Relaxed structures from a DFT study of interstitial Na at the C core of the 30° Shockley partial in SiC (F-43m)

They can include metastable forms and reference structures, such as a clean host or a free molecule. Learned potentials proposed many of the starting structures, and made any amorphous part.

The defect in the dipole's cell (C288NaSi288, charge -1), relaxed in r2SCAN:
577
Lattice="16.4965 -15.1155 0.7512 15.6266 15.1155 -0.6638 0 0 12.3218" pbc="T T T"
C 9.607 7.227 -0.274
Si 20.344 5.348 -0.167
C 20.325 7.225 -0.172
Si 11.404 7.851 -0.189
Si 22.096 7.861 -0.227
C 11.42 9.745 -0.168
C 16.863 2.197 -0.055
Si 13.288 2.823 -0.089
Si 18.623 2.832 -0.08
C 13.229 4.71 -0.143
C 18.577 4.714 -0.124
Si 15.009 5.337 -0.122
C 14.989 7.223 -0.132
Si 16.769 7.85 -0.127
C 16.769 9.734 -0.101
Si 13.216 10.368 -0.107
Si 18.549 10.36 -0.118
C 18.561 12.242 -0.062
C 13.257 12.258 -0.036
Si 15.054 12.896 -0.016
Si 11.719 0.292 0.06
Si 10.01 -2.287 0.241
Si 20.632 -2.189 0.178
C 10.039 -0.396 0.176
C 22.518 -5.334 0.317
C 24.319 -2.762 0.333
Si 8.264 -4.827 0.365
Si 24.313 -4.683 0.387
C 8.287 -3.007 0.364
C 6.467 -5.392 0.455
Si 4.704 -2.252 0.575
Si 26.145 -2.175 0.653
C 4.707 -0.367 0.76
C 31.651 -0.324 0.845
Si 3.024 0.308 0.777
Si 29.909 0.316 0.896
C 3.23 2.202 0.919
C 26.297 -0.287 0.954
Si 5.062 2.797 0.99
Si 26.52 2.893 1.137
C 5.098 4.7 1.06
C 26.545 4.762 1.17
Si 6.903 5.312 1.189
Si 8.706 7.869 1.24
C 7.384 -0.524 1.276
C 8.797 2.13 1.322
C 24.749 2.347 1.256
C 10.529 4.696 1.326
Si 22.996 5.386 1.286
C 22.987 7.249 1.293
Si 10.577 2.8 1.388
Si 21.273 2.846 1.401
C 15.91 4.711 1.426
C 21.238 4.727 1.365
Si 12.317 5.33 1.381
Si 17.683 5.341 1.416
C 12.304 7.222 1.364
C 17.661 7.223 1.408
Si 14.093 7.849 1.405
Si 19.437 7.852 1.38
C 14.101 9.738 1.432
C 19.433 9.729 1.402
Si 15.888 10.366 1.449
C 23.086 -0.311 1.491
C 14.198 2.195 1.473
C 19.519 2.204 1.465
Si 15.962 2.826 1.474
C 15.917 12.255 1.51
Si 17.701 12.892 1.502
C 12.578 -0.332 1.621
C 17.852 -0.319 1.586
Si 9.019 0.246 1.599
Si 14.312 0.308 1.584
Si 19.604 0.32 1.552
Si 24.724 0.529 1.591
C 14.39 -12.903 1.693
Si 16.174 -12.272 1.673
C 16.226 -10.381 1.73
Si 18.014 -9.756 1.743
Si 16.221 -4.721 1.739
C 16.179 -2.835 1.69
Si 12.631 -2.219 1.705
Si 17.946 -2.204 1.685
Si 12.689 -9.738 1.78
C 12.692 -7.86 1.798
C 18.03 -7.864 1.764
Si 14.465 -7.233 1.765
Si 19.818 -7.242 1.8
C 14.45 -5.35 1.754
C 19.81 -5.349 1.78
Si 10.9 -4.753 1.813
Si 21.596 -4.714 1.828
C 10.888 -2.878 1.777
C 21.556 -2.824 1.763
Si 23.332 -2.16 1.785
C 23.413 -7.889 1.916
Si 9.145 -7.265 1.888
C 9.144 -5.414 1.893
Si 7.381 -2.323 1.861
C 25.217 -5.333 1.963
Si 5.584 -4.764 2.018
Si 27.022 -4.729 2.112
C 5.595 -2.898 2.056
C 27.059 -2.836 2.188
Si 5.834 0.226 2.233
Si 28.876 -2.219 2.264
C 2.129 -0.329 2.279
Si 0.405 0.314 2.325
C 29.016 -0.324 2.417
Si 27.287 0.322 2.505
C 5.995 2.137 2.518
C 27.372 2.222 2.647
Si 25.661 5.386 2.734
Si 7.825 2.734 2.787
Si 23.89 2.949 2.826
C 7.814 4.662 2.759
C 23.877 4.799 2.816
Si 9.608 5.316 2.839
C 9.608 7.226 2.806
C 22.164 2.224 2.942
C 13.227 4.707 2.937
Si 20.346 5.35 2.913
C 14.989 7.222 2.948
C 20.327 7.227 2.908
Si 11.403 7.852 2.891
Si 22.099 7.866 2.852
C 11.417 9.748 2.913
Si 22.224 0.332 3.042
C 11.504 2.183 2.965
C 16.863 2.197 3.026
Si 13.277 2.818 2.99
Si 18.623 2.832 3.001
C 18.578 4.715 2.956
Si 15.007 5.335 2.959
Si 16.77 7.851 2.953
C 16.773 9.737 2.977
Si 13.213 10.369 2.975
Si 18.555 10.367 2.958
C 13.25 12.26 3.048
C 18.579 12.251 3.007
C 15.203 -0.322 3.138
C 20.489 -0.31 3.12
Si 11.628 0.293 3.12
Si 16.952 0.311 3.115
Si 15.047 12.895 3.067
C 17.043 -12.904 3.201
Si 18.846 -12.277 3.216
C 18.857 -2.833 3.25
Si 15.277 -2.207 3.22
C 9.89 -0.356 3.169
Si 13.522 -12.267 3.253
C 13.565 -10.378 3.304
C 18.899 -10.384 3.281
Si 20.7 -9.773 3.339
Si 15.344 -9.75 3.281
C 15.354 -7.862 3.302
Si 17.135 -7.236 3.301
C 11.791 -5.362 3.346
C 17.122 -5.348 3.288
Si 13.554 -4.724 3.297
Si 18.902 -4.721 3.303
C 13.52 -2.842 3.252
Si 9.967 -2.239 3.299
Si 20.629 -2.195 3.264
C 10.034 -7.868 3.414
C 20.72 -7.871 3.353
Si 11.803 -7.236 3.352
Si 22.515 -7.244 3.429
C 22.52 -5.332 3.396
Si 8.246 -4.77 3.433
C 8.24 -2.915 3.402
C 24.328 -2.752 3.41
C 6.467 -5.386 3.532
Si 24.315 -4.681 3.466
Si 4.74 -2.228 3.631
Si 26.174 -2.188 3.731
C 4.795 -0.343 3.721
Si 3.075 0.304 3.807
C 31.63 -0.325 3.934
C 26.412 -0.32 4.048
Si 29.89 0.316 3.99
Si 24.77 0.527 3.957
C 3.238 2.201 3.989
Si 5.071 2.788 4.053
C 5.101 4.699 4.13
Si 26.535 2.901 4.223
C 24.779 2.341 4.343
C 26.551 4.769 4.252
Si 6.905 5.31 4.26
Si 8.707 7.869 4.318
C 8.785 2.15 4.393
C 10.528 4.699 4.407
C 21.237 4.73 4.446
Si 22.995 5.395 4.375
C 12.305 7.223 4.444
C 22.985 7.259 4.378
C 19.516 2.205 4.546
Si 10.562 2.801 4.467
Si 21.27 2.849 4.485
C 15.908 4.71 4.507
Si 12.315 5.33 4.46
Si 17.681 5.34 4.496
C 17.66 7.222 4.488
Si 14.094 7.849 4.485
Si 19.436 7.853 4.46
C 14.104 9.739 4.511
C 19.431 9.729 4.48
Si 15.892 10.368 4.527
C 23.196 -0.274 4.597
Si 19.593 0.32 4.642
C 14.189 2.194 4.552
Si 15.957 2.824 4.553
C 15.925 12.256 4.586
Si 17.714 12.894 4.57
C 7.317 -0.473 4.714
C 12.53 -0.327 4.681
C 17.844 -0.319 4.671
Si 8.924 0.256 4.666
Si 14.282 0.307 4.654
C 14.384 -12.904 4.775
Si 16.171 -12.272 4.754
C 16.225 -10.381 4.812
Si 18.013 -9.754 4.822
C 18.031 -7.862 4.844
Si 14.466 -7.231 4.848
C 14.45 -5.349 4.837
Si 16.221 -4.721 4.821
C 10.857 -2.852 4.843
C 16.177 -2.836 4.774
C 21.573 -2.81 4.843
Si 12.606 -2.211 4.779
Si 17.943 -2.204 4.768
Si 12.693 -9.735 4.862
C 12.694 -7.857 4.881
Si 19.82 -7.237 4.878
C 19.815 -5.343 4.86
Si 10.886 -4.73 4.888
Si 21.603 -4.705 4.907
Si 23.362 -2.141 4.873
C 23.414 -7.889 4.994
Si 9.136 -7.24 4.966
C 9.126 -5.377 4.966
C 25.216 -5.333 5.044
Si 7.347 -2.248 4.954
Si 5.581 -4.756 5.093
C 5.583 -2.898 5.129
Si 27.021 -4.73 5.197
C 27.055 -2.837 5.282
C 2.156 -0.326 5.328
Si 5.789 0.253 5.269
Si 28.871 -2.212 5.353
Si 0.423 0.313 5.391
C 28.994 -0.318 5.522
Si 27.243 0.335 5.606
C 5.97 2.159 5.599
C 27.373 2.228 5.733
Si 7.807 2.74 5.847
C 7.81 4.67 5.839
Si 25.657 5.39 5.812
Si 23.895 2.909 5.894
C 23.881 4.78 5.891
Si 9.607 5.319 5.917
C 9.609 7.229 5.886
Si 22.095 7.876 5.933
C 11.501 2.187 6.043
C 22.161 2.226 6.017
C 13.227 4.709 6.018
C 18.576 4.715 6.037
Si 15.006 5.336 6.039
Si 20.344 5.352 5.994
C 14.989 7.223 6.028
C 20.325 7.23 5.989
Si 11.405 7.852 5.971
Si 16.77 7.851 6.033
C 11.422 9.747 5.993
Si 18.553 10.365 6.037
Si 22.258 0.344 6.104
C 16.859 2.196 6.106
Si 13.272 2.819 6.069
Si 18.621 2.832 6.081
C 16.772 9.736 6.057
Si 13.218 10.369 6.054
C 18.574 12.247 6.087
C 13.262 12.259 6.126
Si 15.062 12.896 6.145
C 15.182 -0.321 6.213
C 20.506 -0.304 6.183
Si 11.608 0.297 6.202
Si 16.939 0.31 6.193
C 17.048 -12.905 6.277
Si 13.522 -12.267 6.338
Si 18.85 -12.278 6.285
C 13.505 -2.837 6.328
C 18.86 -2.832 6.328
Si 15.266 -2.206 6.298
Si 20.634 -2.189 6.34
C 9.881 -0.339 6.257
C 13.566 -10.378 6.386
C 18.902 -10.384 6.358
Si 15.345 -9.751 6.363
Si 20.701 -9.768 6.409
C 15.357 -7.863 6.382
C 20.72 -7.868 6.43
Si 11.799 -7.228 6.431
Si 17.137 -7.236 6.382
C 11.78 -5.351 6.422
C 17.125 -5.348 6.368
Si 13.547 -4.72 6.375
Si 18.904 -4.72 6.383
Si 9.944 -2.221 6.38
C 10.026 -7.854 6.492
Si 22.513 -7.24 6.504
C 22.518 -5.332 6.476
Si 8.233 -4.745 6.52
Si 24.313 -4.682 6.546
C 8.216 -2.898 6.502
C 24.319 -2.761 6.494
C 6.46 -5.376 6.615
Si 4.731 -2.244 6.694
Si 26.146 -2.175 6.814
C 4.751 -0.357 6.753
Si 3.054 0.308 6.876
C 31.664 -0.324 7.011
C 26.298 -0.287 7.117
Si 29.917 0.315 7.061
C 3.233 2.205 7.067
Si 5.057 2.819 7.117
C 5.096 4.719 7.208
Si 26.521 2.894 7.298
C 26.546 4.764 7.329
Si 6.899 5.332 7.328
C 24.75 2.348 7.417
Si 22.996 5.395 7.447
Si 8.709 7.875 7.398
C 8.783 2.159 7.464
Si 10.568 2.802 7.542
C 10.529 4.702 7.488
C 21.238 4.731 7.525
Si 12.318 5.332 7.54
C 12.306 7.225 7.525
C 22.984 7.261 7.455
Si 19.435 7.855 7.541
C 14.186 2.194 7.632
C 19.519 2.205 7.626
Si 15.955 2.824 7.633
Si 21.273 2.848 7.562
C 15.908 4.71 7.587
Si 17.681 5.341 7.577
C 17.66 7.223 7.569
Si 14.095 7.851 7.566
C 14.106 9.741 7.593
C 19.43 9.732 7.563
Si 15.894 10.369 7.609
C 17.85 -0.319 7.744
C 23.087 -0.311 7.652
Si 14.274 0.307 7.736
Si 19.603 0.32 7.711
C 15.932 12.259 7.671
Si 17.725 12.894 7.657
Si 16.179 -12.274 7.833
C 16.177 -2.836 7.848
Si 17.944 -2.204 7.844
C 12.518 -0.325 7.767
Si 8.904 0.258 7.753
Si 24.725 0.53 7.753
C 14.394 -12.904 7.855
C 16.229 -10.383 7.892
Si 18.016 -9.757 7.902
Si 12.69 -9.737 7.94
C 18.032 -7.865 7.925
Si 14.466 -7.232 7.925
C 14.449 -5.349 7.912
C 19.812 -5.348 7.941
Si 16.221 -4.721 7.898
C 10.844 -2.844 7.928
C 21.557 -2.824 7.924
Si 12.598 -2.209 7.86
Si 23.333 -2.159 7.946
C 12.693 -7.858 7.956
Si 9.133 -7.231 8.048
Si 19.82 -7.241 7.959
Si 10.881 -4.723 7.969
Si 21.597 -4.713 7.988
C 7.305 -0.46 8.016
C 23.414 -7.878 8.073
C 9.117 -5.36 8.054
C 25.219 -5.33 8.124
Si 7.337 -2.24 8.072
Si 5.577 -4.75 8.176
C 5.575 -2.886 8.216
Si 5.685 0.229 8.234
Si 27.025 -4.727 8.272
C 27.062 -2.834 8.349
Si 28.88 -2.218 8.425
C 2.192 -0.325 8.43
Si 0.441 0.311 8.483
C 29.021 -0.324 8.579
Si 27.291 0.322 8.666
C 5.953 2.186 8.651
C 27.375 2.222 8.807
Si 7.829 2.838 8.875
C 7.815 4.71 8.917
Si 25.661 5.389 8.888
Si 23.89 2.95 8.985
C 23.877 4.801 8.975
Si 9.621 5.334 8.998
C 9.612 7.237 8.967
Si 22.097 7.873 9.014
C 11.497 2.185 9.127
C 22.165 2.225 9.101
C 13.226 4.708 9.099
C 18.578 4.716 9.116
Si 15.007 5.336 9.119
Si 20.345 5.352 9.074
C 14.99 7.224 9.109
C 20.326 7.231 9.07
Si 11.408 7.858 9.052
Si 16.771 7.853 9.114
C 16.776 9.739 9.14
C 11.421 9.753 9.074
Si 13.217 10.372 9.136
Si 18.558 10.369 9.121
Si 22.224 0.333 9.201
C 16.862 2.197 9.184
Si 13.274 2.819 9.15
Si 18.622 2.832 9.16
C 13.257 12.263 9.208
C 18.588 12.257 9.178
Si 15.057 12.896 9.226
C 15.195 -0.322 9.284
C 20.489 -0.311 9.279
Si 11.611 0.296 9.298
Si 16.947 0.311 9.268
C 17.053 -12.907 9.361
Si 13.525 -12.267 9.414
Si 18.852 -12.281 9.37
C 18.905 -10.387 9.442
Si 15.346 -9.751 9.441
C 17.123 -5.349 9.447
C 13.512 -2.841 9.4
C 18.857 -2.834 9.409
Si 15.271 -2.207 9.373
Si 20.63 -2.195 9.424
C 9.857 -0.345 9.403
C 13.567 -10.378 9.463
Si 20.702 -9.767 9.494
C 15.356 -7.863 9.461
C 20.721 -7.868 9.514
Si 11.802 -7.233 9.505
Si 17.136 -7.237 9.461
C 11.786 -5.357 9.494
Si 13.551 -4.723 9.45
Si 18.903 -4.722 9.464
Si 9.95 -2.227 9.481
C 10.031 -7.862 9.562
Si 22.515 -7.24 9.589
C 22.521 -5.33 9.558
Si 8.23 -4.741 9.621
Si 24.317 -4.679 9.626
C 8.202 -2.865 9.635
C 24.329 -2.751 9.571
C 6.459 -5.373 9.699
Si 4.751 -2.231 9.799
Si 26.176 -2.187 9.891
C 4.865 -0.332 9.929
Si 3.108 0.302 9.994
Na 7.151 0.696 9.95
C 31.652 -0.324 10.092
Si 29.903 0.315 10.148
Si 24.77 0.527 10.116
C 26.412 -0.32 10.207
C 3.238 2.201 10.155
Si 5.049 2.811 10.208
C 5.101 4.709 10.296
Si 26.535 2.901 10.38
C 26.551 4.767 10.407
Si 6.901 5.322 10.431
C 24.779 2.341 10.502
Si 22.994 5.392 10.534
C 22.985 7.255 10.536
Si 8.708 7.873 10.481
C 8.803 2.14 10.599
Si 10.58 2.804 10.634
Si 21.269 2.848 10.645
C 10.528 4.701 10.57
C 21.236 4.729 10.606
Si 12.319 5.332 10.622
C 12.306 7.224 10.605
C 17.66 7.223 10.649
Si 14.095 7.85 10.646
Si 19.436 7.852 10.622
C 19.43 9.73 10.647
C 14.195 2.195 10.711
C 19.516 2.205 10.706
Si 15.961 2.826 10.713
C 15.91 4.711 10.667
Si 17.682 5.341 10.657
C 14.104 9.74 10.673
Si 15.892 10.368 10.689
C 15.926 12.257 10.75
Si 17.715 12.894 10.738
C 12.563 -0.331 10.836
C 17.843 -0.319 10.826
C 23.195 -0.274 10.757
Si 14.302 0.307 10.808
Si 19.592 0.32 10.8
C 14.389 -12.904 10.935
Si 16.177 -12.274 10.914
C 16.176 -2.836 10.928
Si 12.621 -2.217 10.935
Si 17.942 -2.204 10.925
C 16.227 -10.383 10.972
Si 18.016 -9.756 10.983
Si 12.693 -9.736 11.019
C 12.694 -7.858 11.035
C 18.032 -7.864 11.006
Si 14.466 -7.232 11.005
Si 19.821 -7.239 11.042
C 14.449 -5.349 10.992
C 19.815 -5.344 11.022
Si 10.895 -4.747 11.043
Si 16.221 -4.721 10.978
C 10.873 -2.869 11
C 21.573 -2.811 11.004
Si 23.362 -2.142 11.033
Si 9.141 -7.257 11.119
C 9.137 -5.402 11.118
Si 21.603 -4.706 11.07
Si 9.108 0.23 11.066
C 23.415 -7.884 11.158
C 25.217 -5.331 11.205
Si 5.578 -4.762 11.265
C 5.577 -2.893 11.322
Si 7.354 -2.307 11.269
Si 27.022 -4.728 11.358
C 27.056 -2.836 11.442
Si 28.872 -2.212 11.512
C 2.174 -0.325 11.508
Si 0.431 0.312 11.557
C 28.995 -0.317 11.677
Si 5.633 0.241 11.663
Si 27.243 0.335 11.764
C 5.949 2.15 11.767
C 7.349 -0.494 11.9
C 27.372 2.229 11.892
Si 7.817 2.748 12.049
C 7.807 4.666 12.006
C 23.881 4.775 12.05
Si 25.659 5.38 11.97
Si 23.895 2.906 12.054
Si 9.608 5.318 12.082
C 11.519 2.179 12.211
C 22.161 2.224 12.177
C 20.504 -0.305 12.343
Si 22.257 0.343 12.264
C 17.051 -12.906 12.441
C 15.199 -0.321 12.372
Si 16.95 0.311 12.352
Si 13.522 -12.267 12.497
Si 18.851 -12.28 12.456
C 13.565 -10.378 12.544
C 18.903 -10.387 12.522
Si 15.345 -9.75 12.522
C 15.355 -7.862 12.542
Si 17.136 -7.236 12.542
C 17.123 -5.348 12.528
Si 13.554 -4.725 12.533
Si 18.903 -4.72 12.544
C 13.518 -2.842 12.485
C 18.859 -2.832 12.488
Si 15.276 -2.207 12.457
Si 20.702 -9.774 12.581
C 10.031 -7.871 12.646
C 20.721 -7.872 12.596
Si 11.802 -7.239 12.588
C 11.789 -5.363 12.579
Si 22.514 -7.243 12.672
